Calculated properties

compound, symmetry, case, theory, remark, result, measured
KV2O4(IO3)3, Ima2, on the r2SCAN structure, G0W0@HSE06, -, calculated direct band gap 3.41 eV, -
Mg3Ir4Si, I4/mmm, -, r2SCAN meta-GGA, -, electric field gradient Vzz at Ir -3.57 ×10²¹ V/m²; quadrupole asymmetry parameter for iridium 0.41; magnitude of the Ir quadrupole coupling constant 70.3 MHz; highest Ir NQR frequency 36.1 MHz, -
LiSe6Ti3, No. 164, -, r2SCAN meta-GGA, -, Curie temperature (Tc) 69 K; bandwidth of spin-wave excitations 404 meV, -
AsO6SrTa, No. 149, -, r2SCAN meta-GGA, -, one-dimensional r.m.s. amplitude of vibration of strontium atoms at 0 K 0.042 Å; one-dimensional r.m.s. amplitude of vibration of tantalum atoms at 0 K 0.031 Å; one-dimensional r.m.s. amplitude of vibration of arsenic atoms at 0 K 0.034 Å; one-dimensional r.m.s. amplitude of vibration of oxygen atoms at 0 K 0.055 Å, -
Cl6Cu2MnNa, No. 15, -, r2SCAN meta-GGA, -, Curie temperature (Tc) 154 K; molecular-field ordering temperature 182 K; Weiss temperature 182 K; bandwidth of spin-wave excitations 31 meV; spin-wave stiffness coefficient 244 meV Å²; Aex 1.8 pJ/m, -
Rb3Gd(PO4)2, P-3m1, -, r2SCAN with spin–orbit coupling, -, MAE per unit volume -0.021 MJ/m³; MAE -0.030 meV per magnetic atom, -
O3PbTi, No. 15, "Ti-site Ni (Ni_Ti), crystallographic site 4e at (0, 0.7, 0.25), synthesis conditions most favoring the defect", r2SCAN with HSE06 band edges, further charges may be stable, formation energy at the VBM for charge state +4 -0.96 eV; formation energy at the VBM for charge state +3 -0.55 eV; formation energy at the VBM for charge state +2 -0.19 eV; formation energy at the VBM for charge state +1 0.54 eV, -
As2O7Ti, No. 15, As-site Mo (Mo_As), r2SCAN with HSE06 band edges, further charges may be stable, ε(2-/0) − Ev 3.80 eV; Ec − ε(2-/0) 0.78 eV; Ec − ε(3-/2-) 0.36 eV, -
Fe3GaSn2, P6/mmm, -, r2SCAN with spin–orbit coupling, -, MAE per unit volume -0.44 MJ/m³; MAE -0.095 meV per magnetic atom, -
In3NiTi12, No. 123, -, r2SCAN meta-GGA, -, magnetization 0.68 T; DOS spin polarization at EF 48 %, -
O9S3Sc2, No. 176, -, r2SCAN meta-GGA, -, effective mass of the electron polaron 5.9 m_0, -
Ba2Bi2Sr, No. 36, CB electrons, r2SCAN with spin–orbit coupling, "The undoped crystal's own electrons and holes change the coefficient by 10 μV/K or more up to 10¹⁸ per cm³ at 900 K, and the second set's often at heavier doping and lower temperature too. Those values hang on the gap, and on giving electrons and holes the same relaxation time. r2SCAN usually makes a gap too narrow. HSE06 gives these bands a gap of 0.88 eV", peak relaxation-time-normalized power factor at 600 K 9.0 ×10¹⁰ W/(m K² s), -
PdS2O6F2, P-3, at 300 K, r2SCAN+rVV10, -, ω at 50% κph accumulation 44 1/cm, -
La6Ru2IrAu, R3, 197Au Mössbauer spectrum, r2SCAN meta-GGA, -, Au quadrupole splitting -1.31 mm/s; electric field gradient Vzz at Au -12.4 ×10²¹ V/m²; quadrupole asymmetry parameter for gold 0.00, -
Au2F8Pd, No. 12, -, r2SCAN+rVV10 shifted to the HSE06 gap, -, α at 589 nm (direct transitions only) 41 per μm, -
Al2CO, R-3m, -, r2SCAN with spin–orbit coupling, "The undoped crystal's own electrons and holes change the coefficient by 10 μV/K or more up to 10¹⁸ per cm³ at 900 K, and the second set's often at heavier doping and lower temperature too. Those values hang on the gap, and on giving electrons and holes the same relaxation time. r2SCAN usually makes a gap too narrow. HSE06 gives these bands a gap of 1.76 eV", intrinsic σ/τ at 600 K 5.8e-05 ×10¹⁸ per Ω m s, -
Mg2N2Sr, No. 164, "Mg-site Fe (Fe_Mg), in the growth regime where the defect forms most readily", r2SCAN with HSE06 band edges, -, formation energy at the VBM for charge state +4 -1.32 eV; formation energy at the VBM for charge state +3 -1.13 eV; formation energy at the VBM for charge state +2 -0.90 eV; formation energy at the VBM for charge state +1 -0.47 eV, -
Y2V2O7, P-1, -, r2SCAN meta-GGA, -, molecular-field ordering temperature 316 K; Weiss temperature 89 K; bandwidth of spin-wave excitations 846 meV; spin-wave stiffness coefficient 31 meV Å²; Aex 0.16 pJ/m, -
AlInO6Te, No. 163, valence-band holes, HSE06 with spin–orbit coupling, "The holes are so heavy that they may hop rather than move in bands, which the calculation assumes", S at carrier concentration 1e+18 cm⁻³ and T = 900 K 925 μV K⁻¹; S at carrier concentration 1e+19 cm⁻³ and T = 900 K 727 μV K⁻¹; S at carrier concentration 1e+20 cm⁻³ and T = 900 K 528 μV K⁻¹; S at carrier concentration 1e+21 cm⁻³ and T = 900 K 330 μV K⁻¹, -
chalcopyrite CuGaSe2, -, single point on the r2SCAN geometry, G0W0@HSE06, -, calculated direct band gap 1.70 eV, "band gap = 1.67 eV (chalcopyrite, direct)"
Ca2OSc2Si2, No. 139, -, HSE06 with spin–orbit coupling, -, Seebeck coefficient S of the undoped material at 300 K -18 μV K⁻¹; Seebeck coefficient S of the undoped material at 600 K 5 μV K⁻¹; Seebeck coefficient S of the undoped material at 900 K 17 μV K⁻¹, -
H2MnSe2, No. 12, -, r2SCAN with spin–orbit coupling, -, orbital moment μL of Se for spins parallel to [0.04 0 1] 0.017 μB; μ_orb of Se (spins ∥ b) 0.010 μB, -
IrLa2O6Zn, No. 14, -, r2SCAN meta-GGA, -, electric field gradient Vzz at Ir -27.0 ×10²¹ V/m²; quadrupole asymmetry parameter for iridium 0.16; magnitude of the Ir quadrupole coupling constant 533 MHz; highest Ir NQR frequency 268 MHz, -
GaNbO4, No. 12, "Ga_Nb + Nb_Ga antisite pair, charge: 0", r2SCAN meta-GGA, -, close anti-site pair energy 0.83 eV, -
CrLa2O6Zn, No. 2, -, r2SCAN with spin–orbit coupling, -, orbital moment μL of Cr for spins parallel to [1 1 −0.03] -0.034 μB; orbital moment μL of Cr for spins parallel to [−0.65 1 −0.38] -0.033 μB, -
KO8RuV2, No. 12, -, r2SCAN shifted to the HSE06 gap, -, RI at 589 nm (29° from the c axis) 2.29; real part of the refractive index at 589 nm with the electric field 26° off the a axis 2.36; refractive index at 589 nm nearly normal to the ac plane 2.71, -
C3Mo2Sm2, No. 12, -, r2SCAN meta-GGA, -, energy above the hull (EAH) 12 meV/atom, -
cubic SrTl(110)/cubic Ca3BiN(110) stack, -, -, r2SCAN+rVV10 with HSE06 band edges, this method failed a lab check: a barrier's change between two metals on one substrate, hole barrier height -0.08 eV, -
BaBiO6Sb, No. 163, "Bi on the Sb site (Bi_Sb), chemical potentials set by the host's decomposition products", r2SCAN with HSE06 band edges, -, formation energy with the Fermi level at midgap 0.02 eV, -
monoclinic HfO2, P21/c, Nb on Hf's site next to interstitial O, HSE06 hybrid DFT, the host may rearrange around Nb_Hf–O_i(-3); shallow levels aren't counted, most negative thermodynamically stable charge state -3 e, -
O4ScTa, No. 30, "Sc interstitial (Sc_i), in the growth regime where the defect forms most readily", r2SCAN with HSE06 band edges, further charges may be stable, formation energy at the VBM for charge state +1 -0.24 eV, -
InSb2Se, No. 12, CB electrons, r2SCAN with spin–orbit coupling, "The undoped crystal's own electrons and holes change the coefficient by 10 μV/K or more up to 10¹⁹ per cm³ at 300 K, up to 10²⁰ at 600 K and up to 10²⁰ at 900 K, and the second set's often at heavier doping and lower temperature too. Those values, of which some even have their sign reversed, hang on the overlap, and on giving electrons and holes the same relaxation time. r2SCAN can close a real gap. HSE06 gives these bands a gap of 0.17 eV", S at carrier concentration 1e+19 cm⁻³ and T = 900 K 3 μV K⁻¹, -